LC-ωPBE-D3(BJ)/SMD//B3LYP-D4 gives the aqueous reaction Si(OH)₃-OH + H₃PO₄ (Si-O bond cleavage) (associative path, 1 extra explicit water, 1 M etchant) (remark: this method missed its lab check) a Gibbs energy of the reactant complex relative to the separated reactants (25 °C) of 10.4 kJ/mol, a Gibbs energy of the first intermediate relative to the separated reactants (adduct, 25 °C) of 51.7 kJ/mol, a Gibbs energy of the second transition state relative to the separated reactants (H transfer, 25 °C) of 53.3 kJ/mol, a Gibbs energy of the second intermediate relative to the separated reactants (adduct, 25 °C) of 34.3 kJ/mol, a Gibbs energy of the third transition state relative to the separated reactants (Si-O breaks, 25 °C) of 38.2 kJ/mol and a Gibbs energy of the product complex relative to the separated reactants (25 °C) of 11.0 kJ/mol.

ωB97M-V/C-PCM//B3LYP-D4 gives the reaction of H₃O⁺(aq) with the In₂O₃ model cluster In(OH)F(H₂O)-OIn(OH)₂(H₂O) that hydrolyzes the In–O bond (extra explicit H2O: 3, etchant: 1 mol/L, reaction type: hydrolysis) (remark: this method missed its lab check; includes the metal's uptake of water; the metal may hold too few waters; forms with a further bridge, which can be much lower, were left out) a Gibbs energy of the reactant complex relative to the separated reactants (25 °C) of -129.8 kJ/mol, a Gibbs energy of the transition state relative to the separated reactants (In-O breaks, 25 °C) of -85.7 kJ/mol and a Gibbs energy of the product complex relative to the separated reactants (25 °C) of -101.0 kJ/mol.

PBE0-D3(BJ)/SMD//B3LYP-D4 predicts that the reaction Si(CH₃)(NH₂)₂-NHSiH₃ + HF + H₃PO₄ (aq, Si-N cleavage, SiCN cluster model) (3 additional explicit water molecules, 1 M preassociated etchant, associative pathway) (remark: this method missed its lab check) has a Gibbs energy of the reactant complex relative to the separated reactants (25 °C) of -29.9 kJ/mol, a Gibbs energy of the first transition state relative to the separated reactants (Si-F forms, 25 °C) of -9.9 kJ/mol, a Gibbs energy of the first intermediate relative to the separated reactants (adduct, 25 °C) of -68.2 kJ/mol, a Gibbs energy of the second intermediate relative to the separated reactants (adduct, 25 °C) of -40.0 kJ/mol, a Gibbs energy of the third transition state relative to the separated reactants (Si-O forms and H transfer, 25 °C) of -24.5 kJ/mol and a Gibbs energy of the third intermediate relative to the separated reactants (adduct, 25 °C) of -89.3 kJ/mol.

ωB97M-V/SMD//B3LYP-D4 predicts that Si-O bond rupture in the Si(C₆H₅)(OH)₂-OSiH₃ model cluster by HF₂⁻(aq), representing a low-k film or a silane monolayer (1 M etchant, 3 more waters treated explicitly, associative channel) (remark: this method missed its lab check) has a Gibbs energy of the reactant complex relative to the separated reactants (25 °C) of 10.2 kJ/mol, a Gibbs energy of the first transition state relative to the separated reactants (Si-F forms, 25 °C) of 44.3 kJ/mol, a Gibbs energy of the first intermediate relative to the separated reactants (adduct, 25 °C) of 31.2 kJ/mol, a Gibbs energy of the second intermediate relative to the separated reactants (adduct, 25 °C) of 33.5 kJ/mol, a Gibbs energy of the third transition state relative to the separated reactants (Si-O breaks, 25 °C) of 38.1 kJ/mol and a Gibbs energy of the product complex relative to the separated reactants (25 °C) of 1.7 kJ/mol.

ωB97M-V/SMD//B3LYP-D4 gives ClO⁻ oxidation of the Si–H bond in Si(OSiH₃)(SiH₃)₂-H in water (cluster model of native oxide on Si) (stepwise oxidation mechanism, 3 additional explicit waters, etchant concentration 1 mol/L) (remark: this method missed its lab check) a Gibbs energy of the reactant complex relative to the separated reactants (25 °C) of 25.6 kJ/mol, a Gibbs energy of the intermediate relative to the separated reactants (adduct, 25 °C) of 18.7 kJ/mol, a Gibbs energy of the second transition state relative to the separated reactants (H-O forms, Si-H breaks and O-Cl breaks, 25 °C) of 65.0 kJ/mol and a Gibbs energy of the product complex relative to the separated reactants (25 °C) of -392.8 kJ/mol.

ωB97M-V/SMD//B3LYP-D4 predicts that the aqueous cleavage of the Si-O bond of Si(OSiH3)2(CH3)-OSiH3 (a cluster model of a low-k organosilicate) by water (helped by acetic acid) (1 M etchant, 3 more waters treated explicitly, associative channel) (remark: this method missed its lab check) has a Gibbs energy of the reactant complex relative to the separated reactants (25 °C) of 22.7 kJ/mol, a Gibbs energy of the intermediate relative to the separated reactants (adduct, 25 °C) of 74.2 kJ/mol, a Gibbs energy of the second transition state relative to the separated reactants (Si-O breaks and 2 H transfers, 25 °C) of 97.0 kJ/mol and a Gibbs energy of the product complex relative to the separated reactants (25 °C) of 30.2 kJ/mol.

PBE0-D3(BJ)/SMD//B3LYP-D4 gives the oxidation of the In–P bond in the InP cluster model In(OH)₂(H₂O)-PH₂ by H₂O₂ in aqueous solution (stepwise oxidation mechanism, 4 additional explicit waters, etchant concentration 1 mol/L) (remark: this method missed its lab check; includes the metal's uptake of water; the metal may hold too few waters) a Gibbs energy of the reactant complex relative to the separated reactants (25 °C) of -18.4 kJ/mol, a Gibbs energy of the first transition state relative to the separated reactants (P-O forms, O-O breaks and 2 H transfers, 25 °C) of 78.5 kJ/mol, a Gibbs energy of the first intermediate relative to the separated reactants (with the bond whole and no new group other than water on the metal after the oxidant has split, 25 °C) of -337.0 kJ/mol, a Gibbs energy of the second transition state relative to the separated reactants (2 H transfers, 25 °C) of -301.9 kJ/mol, a Gibbs energy of the second intermediate relative to the separated reactants (with the bond whole and no new group other than water on the metal after the oxidant has split, 25 °C) of -305.8 kJ/mol and a Gibbs energy of the third transition state relative to the separated reactants (In-P breaks, 25 °C) of -286.4 kJ/mol.

PBE0-D3(BJ)/SMD//B3LYP-D4 gives the reaction of the OH⁻ anion with Si(OH)₃–N(CH₃)SiH₃ (model compound for SiCN) that cleaves the Si–N linkage in water (1 M etchant, 3 more waters treated explicitly, associative channel) (remark: this method missed its lab check) a Gibbs energy of the reactant complex relative to the separated reactants (25 °C) of -16.2 kJ/mol, a Gibbs energy of the first transition state relative to the separated reactants (Si-O forms, 25 °C) of 52.1 kJ/mol, a Gibbs energy of the first intermediate relative to the separated reactants (adduct, 25 °C) of 27.1 kJ/mol, a Gibbs energy of the second transition state relative to the separated reactants (H transfer, 25 °C) of 43.6 kJ/mol, a Gibbs energy of the second intermediate relative to the separated reactants (adduct, 25 °C) of 28.3 kJ/mol and a Gibbs energy of the third transition state relative to the separated reactants (Si-N breaks, 25 °C) of 38.6 kJ/mol.

LC-ωPBE-D3(BJ)/SMD//B3LYP-D4 predicts that silicon oxidation by aqueous H₂O₂ in the cluster approximation (Si-Si bond of SiF₃-SiH₂F) (stepwise oxidation mechanism, 3 additional explicit waters, etchant concentration 1 mol/L) (remark: this method missed its lab check) has a Gibbs energy of the reactant complex relative to the separated reactants (25 °C) of 14.7 kJ/mol, a Gibbs energy of the first transition state relative to the separated reactants (Si-O forms, 25 °C) of 23.8 kJ/mol, a Gibbs energy of the first intermediate relative to the separated reactants (with the bond whole, 25 °C) of 12.4 kJ/mol, a Gibbs energy of the second transition state relative to the separated reactants (H transfer, 25 °C) of 15.8 kJ/mol, a Gibbs energy of the second intermediate relative to the separated reactants (with the bond whole, 25 °C) of 14.5 kJ/mol and a Gibbs energy of the third transition state relative to the separated reactants (2 Si-O bonds form, Si-Si breaks, O-O breaks and H transfer, 25 °C) of 59.5 kJ/mol.

PBE0-D3(BJ)/SMD//B3LYP-D4 predicts that the attack of HF(aq) that breaks the Si–N bond of Si(NH₂)₂(OH)-NHSiH₃ (a cluster representing silicon nitride) (associative path, 1 extra explicit water, 1 M etchant) (remark: this method missed its lab check) has a Gibbs energy of the reactant complex relative to the separated reactants (25 °C) of -3.2 kJ/mol, a Gibbs energy of the first transition state relative to the separated reactants (Si-F forms, 25 °C) of 17.9 kJ/mol, a Gibbs energy of the first intermediate relative to the separated reactants (adduct, 25 °C) of -53.6 kJ/mol, a Gibbs energy of the second transition state relative to the separated reactants (2 H transfers, 25 °C) of 15.0 kJ/mol, a Gibbs energy of the second intermediate relative to the separated reactants (adduct, 25 °C) of -1.6 kJ/mol and a Gibbs energy of the third transition state relative to the separated reactants (Si-N breaks, 25 °C) of 7.8 kJ/mol.

PBE0-D3(BJ)/SMD//B3LYP-D4 predicts that the Ge(GeH₃)(SiH₃)₂-H + H₂O₂ reaction (aqueous Ge-H oxidation, cluster model of SiGe) (concerted oxidation with 3 additional explicit waters, etchant concentration 1 mol L⁻¹) (remark: this method missed its lab check) has a Gibbs energy of the reactant complex relative to the separated reactants (25 °C) of 27.2 kJ/mol, a Gibbs energy of the transition state relative to the separated reactants (Ge-O forms, H-O forms, Ge-H breaks, O-O breaks and H transfer, 25 °C) of 123.3 kJ/mol and a Gibbs energy of the product complex relative to the separated reactants (25 °C) of -327.7 kJ/mol.

PBE0-D3(BJ)/SMD//B3LYP-D4 gives the oxidation of the Si–Ge bond in SiH(OH)₂-GeH₃ (a cluster model of SiGe) by aqueous H₂O₂ in the presence of NH₃ (stepwise oxidation by 1 molar preassociated etchant with 3 added explicit waters) (remark: this method missed its lab check) a Gibbs energy of the reactant complex relative to the separated reactants (25 °C) of 13.6 kJ/mol, a Gibbs energy of the first transition state relative to the separated reactants (Si-O forms and H transfer, 25 °C) of 41.7 kJ/mol, a Gibbs energy of the intermediate relative to the separated reactants (adduct, 25 °C) of 30.2 kJ/mol, a Gibbs energy of the second transition state relative to the separated reactants (Ge-O forms, Si-Ge breaks, O-O breaks and 2 H transfers, 25 °C) of 42.5 kJ/mol and a Gibbs energy of the product complex relative to the separated reactants (25 °C) of -431.6 kJ/mol.

LC-ωPBE-D3(BJ)/SMD//B3LYP-D4 predicts that the aqueous-phase attack of the H₂PO₄⁻ ion that cleaves the Si–N bond of Si(NHSiH₃)(NH₂)₂-NHSiH₃ (a cluster representing silicon nitride) (1 M etchant, 3 more waters treated explicitly, associative channel) (remark: this method missed its lab check) has a Gibbs energy of the reactant complex relative to the separated reactants (25 °C) of 5.3 kJ/mol, a Gibbs energy of the first transition state relative to the separated reactants (Si-O forms, 25 °C) of 26.7 kJ/mol, a Gibbs energy of the first intermediate relative to the separated reactants (adduct, 25 °C) of -30.4 kJ/mol, a Gibbs energy of the second transition state relative to the separated reactants (H transfer, 25 °C) of -15.2 kJ/mol, a Gibbs energy of the second intermediate relative to the separated reactants (adduct, 25 °C) of -11.9 kJ/mol and a Gibbs energy of the third intermediate relative to the separated reactants (adduct, 25 °C) of -10.9 kJ/mol.

r²SCAN-D4/SMD//B3LYP-D4 predicts that aqueous Si–Ge hydrolysis (cluster: Si(GeH₃)₂(OH)-GeH₃, model for: SiGe, reagent: H2O, assisting species: H₃PO₄) (microsolvated by 3 additional H2O, c(etchant) = 1 mol/L, direct path without an adduct) (remark: this method missed its lab check) has a Gibbs energy of the reactant complex relative to the separated reactants (25 °C) of 3.1 kJ/mol, a Gibbs energy of the first transition state relative to the separated reactants (Si-O forms, Si-Ge breaks and H transfer, 25 °C) of 94.4 kJ/mol, a Gibbs energy of the intermediate relative to the separated reactants (with the bond broken and a new group on the center, 25 °C) of 74.2 kJ/mol, a Gibbs energy of the second transition state relative to the separated reactants (2 H transfers, 25 °C) of 64.3 kJ/mol and a Gibbs energy of the product complex relative to the separated reactants (25 °C) of -51.0 kJ/mol.

DLPNO-CCSD(T)/CBS//B3LYP-D4 plus ωB97M-V/SMD solvation gives the aqueous Si(GeH₃)(OH)₂-GeH₃ + HF reaction (Si–Ge cleavage, SiGe cluster model) (no added explicit waters, c(etchant) = 1 mol dm⁻³, adduct-free direct pathway) (remark: this method missed its lab check) a Gibbs energy of the reactant complex relative to the separated reactants (25 °C) of 7.3 kJ/mol, a Gibbs energy of the transition state relative to the separated reactants (Si-F forms, Si-Ge breaks and H transfer, 25 °C) of 172.9 kJ/mol and a Gibbs energy of the product complex relative to the separated reactants (25 °C) of -115.7 kJ/mol.

LC-ωPBE-D3(BJ)/SMD//B3LYP-D4 predicts that the oxidation of the Ge–Si bond in the SiGe cluster model GeH(SiH₃)₂-SiH₃ by H₂SO₅ in aqueous solution (1 mol dm⁻³ preassociated etchant, 3 further water molecules treated explicitly, oxidation in one elementary step) (remark: this method missed its lab check) has a Gibbs energy of the reactant complex relative to the separated reactants (25 °C) of 35.1 kJ/mol, a Gibbs energy of the transition state relative to the separated reactants (Ge-O forms, Si-O forms, Ge-Si breaks, O-O breaks and H transfer, 25 °C) of 151.2 kJ/mol and a Gibbs energy of the product complex relative to the separated reactants (25 °C) of -411.6 kJ/mol.

LC-ωPBE-D3(BJ)/SMD//B3LYP-D4 gives bond-breaking attack by aqueous HF, with H₃PO₄ present, on the Si–O bond of the low-k SiOCH model cluster Si(CH₃)₂(OH)–OSi(OH)₃ (3 additional explicit water molecules, 1 M preassociated etchant, associative pathway) (remark: this method missed its lab check) a Gibbs energy of the reactant complex relative to the separated reactants (25 °C) of 11.9 kJ/mol, a Gibbs energy of the first transition state relative to the separated reactants (Si-F forms and 3 H transfers, 25 °C) of 81.0 kJ/mol, a Gibbs energy of the first intermediate relative to the separated reactants (adduct, 25 °C) of 54.6 kJ/mol, a Gibbs energy of the second intermediate relative to the separated reactants (adduct, 25 °C) of 72.7 kJ/mol and a Gibbs energy of the product complex relative to the separated reactants (25 °C) of -0.1 kJ/mol.

r²SCAN-D4/SMD//B3LYP-D4 gives the aqueous cleavage of the Ge-O bond of Ge(OH)3-OSiH3 (a cluster model of SiGe's oxide) by oxalic acid (1 M etchant, 3 more waters treated explicitly, associative channel) (remark: this method missed its lab check) a Gibbs energy of the reactant complex relative to the separated reactants (25 °C) of 21.4 kJ/mol, a Gibbs energy of the first transition state relative to the separated reactants (Ge-O forms, 25 °C) of 36.9 kJ/mol, a Gibbs energy of the first intermediate relative to the separated reactants (adduct, 25 °C) of 29.6 kJ/mol, a Gibbs energy of the second transition state relative to the separated reactants (H transfer, 25 °C) of 28.2 kJ/mol, a Gibbs energy of the second intermediate relative to the separated reactants (adduct, 25 °C) of 10.7 kJ/mol and a Gibbs energy of the third transition state relative to the separated reactants (Ge-O forms and 3 H transfers, 25 °C) of 37.8 kJ/mol.

ωB97M-V/C-PCM//B3LYP-D4 predicts that the aqueous oxidation of the Cd-S bond of Cd(OH)(H2O)2-SH (a cluster model of CdS) by H2O2 (3 further explicit waters, etchant at 1 mol/L, multistep oxidation) (remark: this method missed its lab check; includes the metal's uptake of water; the metal may hold too few waters) has a Gibbs energy of the reactant complex relative to the separated reactants (25 °C) of -15.8 kJ/mol, a Gibbs energy of the first transition state relative to the separated reactants (Cd-O forms and Cd-O breaks, 25 °C) of 3.3 kJ/mol, a Gibbs energy of the intermediate relative to the separated reactants (with the bond whole and a new group other than water on the metal, 25 °C) of -16.8 kJ/mol and a Gibbs energy of the product complex relative to the separated reactants (25 °C) of -160.4 kJ/mol.

r²SCAN-D4/SMD//B3LYP-D4 gives the aqueous oxidation of the Si-Si bond of SiH2(SiH3)-SiH3 (a cluster model of silicon) by H2O2 (1 further explicit water, etchant at 1 mol/L, multistep oxidation) (remark: this method missed its lab check) a Gibbs energy of the reactant complex relative to the separated reactants (25 °C) of 27.0 kJ/mol, a Gibbs energy of the first transition state relative to the separated reactants (Si-O forms, 25 °C) of 132.7 kJ/mol, a Gibbs energy of the intermediate relative to the separated reactants (with the bond whole, 25 °C) of 126.5 kJ/mol, a Gibbs energy of the second transition state relative to the separated reactants (Si-O forms, Si-Si breaks and O-O breaks, 25 °C) of 118.8 kJ/mol and a Gibbs energy of the product complex relative to the separated reactants (25 °C) of -452.5 kJ/mol.

r²SCAN-D4/SMD//B3LYP-D4 predicts that aqueous-phase Si–H bond rupture in the hydrogen-rich nitride or polysilazane model SiH₂(NH₂)–H induced by OH⁻ (1 M etchant, 3 more waters treated explicitly, associative channel) (remark: this method missed its lab check) has a Gibbs energy of the reactant complex relative to the separated reactants (25 °C) of 27.6 kJ/mol, a Gibbs energy of the first transition state relative to the separated reactants (Si-O forms, 25 °C) of 40.7 kJ/mol, a Gibbs energy of the first intermediate relative to the separated reactants (adduct, 25 °C) of 18.7 kJ/mol, a Gibbs energy of the second transition state relative to the separated reactants (H transfer, 25 °C) of 27.1 kJ/mol, a Gibbs energy of the second intermediate relative to the separated reactants (adduct, 25 °C) of 5.1 kJ/mol and a Gibbs energy of the third transition state relative to the separated reactants (Si-O forms, 25 °C) of 36.7 kJ/mol.

ωB97M-V/SMD//B3LYP-D4 predicts that the aqueous cleavage of the Zn-O bond of Zn(OH)(H2O)2-OIn(OH)2(H2O) (a cluster model of an oxide of In, Ga, Zn or Sn, such as IGZO or ITO) by HF with H3O⁺ (3 further explicit waters, etchant at 1 mol/L, its parts already together, a path on which the metal first binds the new group) (remark: this method missed its lab check; includes the metal's uptake of water; the metal may hold too few waters; forms with a further bridge, which can be much lower, were left out) has a Gibbs energy of the reactant complex relative to the separated reactants (25 °C) of -110.9 kJ/mol, a Gibbs energy of the first transition state relative to the separated reactants (Zn-F forms, 25 °C) of -102.0 kJ/mol, a Gibbs energy of the intermediate relative to the separated reactants (with the bond whole and a new group other than water on the metal, 25 °C) of -118.6 kJ/mol, a Gibbs energy of the second transition state relative to the separated reactants (Zn-O breaks, 25 °C) of -83.8 kJ/mol and a Gibbs energy of the product complex relative to the separated reactants (25 °C) of -98.7 kJ/mol.

ωB97M-V/SMD//B3LYP-D4 gives the aqueous In(OH)F(H₂O)-OIn(OH)₂(H₂O) + HCl reaction (In–O cleavage, In₂O₃ cluster model) (explicit solvation by 3 extra waters, 1 molar etchant in preassociated form, bond from metal to entering group formed first) (remark: this method missed its lab check; includes the metal's uptake of water; the metal may hold too few waters; forms with a further bridge, which can be much lower, were left out) a Gibbs energy of the reactant complex relative to the separated reactants (25 °C) of -111.1 kJ/mol, a Gibbs energy of the first transition state relative to the separated reactants (In-Cl forms, 25 °C) of -87.2 kJ/mol, a Gibbs energy of the intermediate relative to the separated reactants (with the bond whole and a new group other than water on the metal, 25 °C) of -133.1 kJ/mol, a Gibbs energy of the second transition state relative to the separated reactants (In-O breaks, 25 °C) of -93.3 kJ/mol and a Gibbs energy of the product complex relative to the separated reactants (25 °C) of -103.1 kJ/mol.

ωB97M-V/SMD//B3LYP-D4 predicts that the aqueous cleavage of the Si-C bond of Si(OH)2F-CH2SiH3 (a cluster model of SiC or SiCO) by water (helped by ethylenediamine) (1 M etchant, 3 more waters treated explicitly, associative channel) (remark: this method missed its lab check) has a Gibbs energy of the reactant complex relative to the separated reactants (25 °C) of 1.5 kJ/mol, a Gibbs energy of the first transition state relative to the separated reactants (Si-O forms and 2 H transfers, 25 °C) of 35.5 kJ/mol, a Gibbs energy of the intermediate relative to the separated reactants (adduct, 25 °C) of 27.2 kJ/mol, a Gibbs energy of the second transition state relative to the separated reactants (Si-C breaks and 2 H transfers, 25 °C) of 119.1 kJ/mol and a Gibbs energy of the product complex relative to the separated reactants (25 °C) of -82.5 kJ/mol.